First-principles data

[DFT (LDA)] Ca2SnTe3(11-20) [P-3m1, no. 164], 11.1 Å slab (remark: doubtful: it includes the strain energy of another functional's geometry): specific surface energy = 0.66 J/m²
[r²SCAN+SOC] Ta4SiSe8(001) [F-43m, no. 216], 15.5 Å slab: specific surface energy = 0.25 J/m²
[DFT (LDA)] Y2ScIn3Se6(010) [C2/m, no. 12], 6.0 Å slab (remark: doubtful: it includes the strain energy of another functional's geometry): specific surface energy = 0.84 J/m²
[DFT-HSE06] Sc3AuAl2(110) [P4/mmm, no. 123], 4.8 Å slab (remark: doubtful: it includes the strain energy of another functional's geometry): specific surface energy = 1.37 J/m²
[DFT-PBEsol] MgHfNi2Bi2 [I-42d], (110) surface, 6.5 Å film: specific surface energy = 1.28 J/m²
[PET-OMAD-S (machine-learned potential)] Nb3W2Mo2 [R-3m], (10-11) surface, 3.8 Å film: specific surface energy = 3.26 J/m²
[HISS] HfPd5In4(110) [P4/mmm, no. 123], 4.7 Å slab (remark: doubtful: it includes the strain energy of another functional's geometry): specific surface energy = 1.07 J/m²
[vdW-DF3-opt2] TiNb2Ru3(10-10) [P-3m1, no. 164], 11.4 Å slab (remark: doubtful: it includes the strain energy of another functional's geometry): specific surface energy = 2.55 J/m²